Computed values

Calculations on Fe3Sb4O6F6 (space group R3m) with r²SCAN+U yield a formation energy of -1.98 eV per atom. Calculations on N migration by the interstitial mechanism in WS2 (space group P63/mmc) (bulk 2H, charge -1) with DFT (r2SCAN) yield a migration barrier (within the (0 0 1) plane) of 2.62 eV and a upper bound on the migration barrier (in all three dimensions) of 3.37 eV. With DFT (r2SCAN), we obtain for a dilute Ga dopant in B2 ruthenium monosilicide (remark: it replaces Si; with a chemical potential of -1.3 eV for the replaced atom) a heat of solution from its element of -1.18 eV. With r²SCAN with HSE06 band edges, we obtain for nitrogen on the sulfur site in Ag10Si3S11 (space group P-1) (2i site at (0.48, 0.4, 0.43), under the growth conditions most favorable for the defect) a formation energy with Fermi level in mid gap of 1.25 eV. With DFT (r2SCAN), we obtain for Eu2Os3B5(20-1) surface (space group C2) (top layer half a plane of B, then Eu) an outer atoms move out from slab middle (B) of -0.10 Å. With DFT (r2SCAN), we obtain for Zr8ON2(110) surface (space group C2/m) (top layer O, then Zr and, on the other side, top layer Zr, then Zr and Zr) a mean surface energy of 2.06 J/m² and a mean tensile surface stress averaged over directions of 2.1 N/m. Calculations on the (110) surface of C15 YIr2 (space group Fd-3m) (ending in Ir over YIr) with DFT (r2SCAN) yield a work function of 4.43 eV. With DFT (r2SCAN), we obtain for the (10-11) surface of SrGa2 (space group P6/mmm) (ending in Ga over Sr) a surface energy of 0.83 J/m². With r²SCAN with HSE06 band edges, we obtain for antisite silicon on the phosphorus sublattice in cadmium silicon phosphide (space group I-42d) a zero phonon line (electron capture at charge 0) of 1.19 eV, a relaxation energy (electron capture at charge 0) of 0.17 eV, a mean phonon energy (electron capture at charge 0) of 35 meV, a lower bound on the Huang Rhys factor (electron capture at charge 0) of 4.9, a classical barrier to nonradiative capture (electron capture at charge 0) of 1.54 eV and an emission peak if radiative (electron capture at charge 0) of 1.02 eV. With DFT (r2SCAN), we obtain for cobalt diphosphide(100) surface (space group P21/c) (top layer P, then Co) an outer atoms move out from slab middle (P) of -0.16 Å. Calculations on the (10-10) surface of LaSiO3F (space group P-62c) (ending in 2 O over 2 La, from the bulk band edges) with hybrid DFT (HSE06) yield an electron affinity of -0.40 eV. Calculations on magnesium on the lanthanum site in X1-lanthanum oxyorthosilicate (on the 4e position, fractional coordinates 0.01, 0.12, 0.23) with r²SCAN with HSE06 band edges yield a unpaired electrons (charge +2) of 1, a unpaired electrons (charge +1) of 0.00 and a unpaired electrons (charge -1) of 0.00.